With PBEsol, we obtain for Cs2ZrBrCl5 in Cm (remark: doubtful) a hole mass (harmonic mean over directions) of 2.371 m_e.
Calculations on Al2As3In2P in P-4m2 with HSE12 yield a volume of 25 Å³/atom.
Calculations on Co6MnSi4V in C2/m with optB86b-vdW yield a density of states within about 0.4 eV of the Fermi level of 0.793 states/eV per atom, a spin polarisation near the Fermi level of -4.48 % and a largest spin moment on one atom of 3.053 μB.
With optB88-vdW, we obtain for Al3BP4 in R3m a volume of 19 Å³/atom.
With r2SCAN+D3(BJ), we obtain for ZrS2 in P63mc (+2.4% uniaxial strain along [0001]) a volume of 23 Å³/atom.
Calculations on AgLiO4Sr2 in P4/mmm with SevenNet-0 (machine-learned potential) yield an energy of formation of -1.8 eV/atom.
Calculations on MoNb6Pd in I4/mmm with TM yield a density of states within about 0.2 eV of the Fermi level of 0.768 states/eV per atom.
Calculations on NiPt2W in I4/mmm (on the lattice of WRu2Ni) with OFR2 yield a density of states within about 0.2 eV of the Fermi level of 0.625 states/eV per atom, a mean Fermi velocity of 3.657 10⁵ m/s and a largest spin moment on one atom of 0.000 μB.
Calculations on AlInN5Sc3 in Imm2 with HSE06 yield a volume of 11 Å³/atom.
With HSE06, we obtain for Fe2PbS4 in I4/m (remark: without LO-TO splitting) a top optical phonon of 392 cm-1.
With LDA, we obtain for Mg2SSe in I-42d an energy relative to the R-3m structure of 61.06 meV/atom.
With PET-OMat-S+D3(BJ) (machine-learned potential), we obtain for Ga4N5Sc in I-4m2 a shear modulus (Hill average) of 77.01 GPa, a Young's modulus (Hill average) of 200.1 GPa, an elastic constant C11 of 319.6 GPa, an elastic constant C12 of 49.72 GPa, an elastic constant C13 of 127.0 GPa and an elastic constant C33 of 246.2 GPa.